CuPtAsS₂ [Cmc2₁]
functional: HSE06 with spin–orbit coupling
undoped Seebeck coefficient with scattering by density of states (300 K): -92 μV/K
undoped Seebeck coefficient with scattering by density of states (600 K): 60 μV/K
undoped Seebeck coefficient with scattering by density of states (900 K): 106 μV/K

CdAl₄Sb₄S [R3m]
functional: HSE06 with spin–orbit coupling
undoped Seebeck coefficient with scattering by density of states (600 K): -673 μV/K
undoped Seebeck coefficient with scattering by density of states (900 K): -468 μV/K

CdSnAsP [Cc]
functional: HSE06 with spin–orbit coupling
undoped Seebeck coefficient with scattering by density of states (600 K): -620 μV/K
undoped Seebeck coefficient with scattering by density of states (900 K): -403 μV/K

AgBiTe2 [R-3m]
functional: r2SCAN with spin–orbit coupling
remark: The undoped crystal's own electrons and holes change the coefficient by 10 μV/K or more up to 10²⁰ per cm³ at 300 K, up to 10²⁰ at 600 K and up to 10²¹ at 900 K, and the second set's often at heavier doping and lower temperature too. Those values hang on the overlap, and on giving electrons and holes the same relaxation time. r2SCAN can close a real gap. HSE06 gives these bands a gap of 0.15 eV
undoped Seebeck coefficient with scattering by density of states (300 K): -37 μV/K
undoped Seebeck coefficient with scattering by density of states (600 K): -47 μV/K
undoped Seebeck coefficient with scattering by density of states (900 K): -40 μV/K

Y₂Ag₂TeSe₃ [Cm]
functional: HSE06 with spin–orbit coupling
undoped Seebeck coefficient with scattering by density of states (900 K): 212 μV/K

Ag₂HgSnSe₂S₂ [Fmm2]
functional: r2SCAN with spin–orbit coupling
remark: The undoped crystal's own electrons and holes change the coefficient by 10 μV/K or more up to 10¹⁹ per cm³ at 300 K, up to 10²⁰ at 600 K and up to 10²⁰ at 900 K, and the second set's often at heavier doping and lower temperature too. Those values, of which some even have their sign reversed, hang on the gap, and on giving electrons and holes the same relaxation time. r2SCAN usually makes a gap too narrow. HSE06 gives these bands a gap of 0.59 eV
undoped Seebeck coefficient with scattering by density of states (300 K): -85 μV/K
undoped Seebeck coefficient with scattering by density of states (600 K): -50 μV/K
undoped Seebeck coefficient with scattering by density of states (900 K): -39 μV/K

B2 rhodium aluminide
functional: HSE06 with spin–orbit coupling
undoped Seebeck coefficient with scattering by density of states (300 K): 6 μV/K
undoped Seebeck coefficient with scattering by density of states (600 K): 13 μV/K
undoped Seebeck coefficient with scattering by density of states (900 K): 19 μV/K

AgSnSbS₄ [Imma]
functional: r2SCAN with spin–orbit coupling
remark: The undoped crystal's own electrons and holes change the coefficient by 10 μV/K or more up to 10²⁰ per cm³ at 300 K, up to 10²⁰ at 600 K and up to 10²¹ at 900 K, and the second set's often at heavier doping and lower temperature too. Those values, of which some even have their sign reversed, hang on the gap, and on giving electrons and holes the same relaxation time. r2SCAN usually makes a gap too narrow. HSE06 gives these bands a gap of 0.43 eV
undoped Seebeck coefficient with scattering by density of states (300 K): -139 μV/K
undoped Seebeck coefficient with scattering by density of states (600 K): -97 μV/K
undoped Seebeck coefficient with scattering by density of states (900 K): -92 μV/K